First-principles data

Substitutional Cd on the In site (Cd_In) (site 2 of 2) in Ga5 In2 P7 [Cm] (1/4 substitution) was studied in DFT (r2SCAN), where its cell parameter a equals 13.09 angstrom, its unit-cell edge length b equals 3.898 angstrom, its lattice constant c equals 11.94 angstrom, its average nearest-neighbor distance at the 4-coordinate dopant site equals 2.538 angstrom and its change in cell volume per atom equals -0.331 %.